Computed values

[DFT (PBEsol)] MgCdCoO3 [P3m1]: formation energy = -1.40 eV per atom
[PBE+D3(BJ)] TaPI [P-6m2], P-6m2 ordering, 35% unlike pairs: volume = 21.9 Å³ per atom
[DFT (PBEsol)] Cu2GaAlO4 [P-3m1], +2% uniaxial strain along [0001]: mean transverse strain = -0.532 %
[MACE-MPA-0 (machine-learned potential)] rock-salt vanadium(III) nitride [Fm-3m] (remark: without LO-TO splitting): highest zone-center phonon = 234 cm⁻¹
[DFT (PBEsol)] Nb4Cr4CN3 [Amm2], +6.75% shear strain between [100] and [010]: mean distance to the nearest neighbour = 2.026 Å, shortest distance from Nb to its first shell of neighbours = 2.067 Å, longest distance from Nb to its first shell of neighbours = 2.283 Å
[SevenNet-0 (machine-learned potential)] BiNa6SbO8 [P2], -4.5% (100) biaxial strain: volume = 12.4 Å³ per atom
[RPBE] TiSi2O6 [C2], +1.5% biaxial strain in the (001) plane, other dimensions held: hole mass (harmonic mean over directions) = 3.211 m_e, energy relative to the unstrained cell = 1.479 meV/atom, mean in-plane stress, positive in tension = 1.039 GPa
[DFT (PBEsol)] L12 Co3W: lowest optical phonon at the zone centre (negative if imaginary) = 160.0 cm⁻¹
[DFT (PBE)] SnNbZr2Te8 [P2/m]: volume = 31.8 Å³ per atom
[DFT (PBE)] HfSiN2O [Cc]: computed band gap = 3.85 eV
[PBE+D3] CuIn4AuSn4 [C2], -0.75% biaxial strain in the (001) plane (remark: doubtful: the k-mesh, or the interpolation on it, may be too coarse): density of states within about 0.2 eV of the Fermi level = 0.382 states/eV per atom
[PW91] copper scandium oxide (CuScO2) [P-6m2] (remark: doubtful: it includes the strain energy of another functional's geometry): formation energy = -2.21 eV per atom
[PBE+U] CuCoMnO4 [Cmcm]: magnetic moment = 0.14 μB per atom
[rigid-ion Morse (force field)] tetragonal barium metatitanate, under uniaxial strain of +2% in the [100] direction, other dimensions fixed (remark: doubtful): lowest optical phonon at the zone centre (negative if imaginary) = 185.2 cm⁻¹
[vdW-DF2] cadmium diiodide (CdI2), two-dimensional crystal, in-plane ε_xx = ε_yy = +2%: electron affinity = 4.58 eV
[DFT (PBE)] CrSi2 [P6422], at 3 GPa: lowest optical phonon at the zone centre (negative if imaginary) = 204.2 cm⁻¹
[DFT (PBEsol)] SnPtY2O6 [R-3]: computed band gap = 0.00 eV
[DFT (PBEsol)] ditantalum pentoxide (Ta2O5) [Pbam] (remark: doubtful: it includes the strain energy of another functional's geometry): formation energy = -2.80 eV per atom; vs experiment: Ta2O5 (β): formation enthalpy -489 kcal/mol (powder, 298.15 K, combustion bomb calorimetry)
[DFT-LDA] ScSbSe2Te, sheet: electron affinity = 5.33 eV
[DFT (PBEsol)] HfSn2GeSi2N8 [Cm], -0.8% [001] uniaxial strain: volume = 11.0 Å³ per atom
[DFT-LDA] ordered Mn3Sn0.5Ge0.5C [P4/mmm], -4.5% (001) biaxial strain: density of states within about 0.2 eV of the Fermi level = 0.742 states/eV per atom, spin polarisation near the Fermi level = -33.67 %, largest spin moment on one atom = 0.878 μB
[DFT (PBE)] AlCu2B2 [Cmmm]: volume = 10.7 Å³ per atom
[HSE06 hybrid DFT] ordered Mg0.75Zn0.25S0.5Se0.5 [P3m1]: computed smallest direct gap = 3.197 eV
[DFT (PBEsol)] ordered In0.5Ga0.5Sb [P3m1]: lowest optical phonon at the zone centre (negative if imaginary) = 30.94 cm⁻¹